bare Mo(110), surface Mo atom (bonded to 10 Mo, and to C of the adsorbate; 0.1 Å above the adsorbate-free surface's top heavy atom; one of 2 alike) beside intact adsorbed CH2, coverage 0.89 per nm² | RPBE ΔSCF on r2SCAN+rVV10 geometries | Mo 3d5/2 BE (vs. E_F, one-point calibration to experiment) 227.76 eV | ΔBE(Mo 3d5/2) vs. the substrate peak -0.14 eV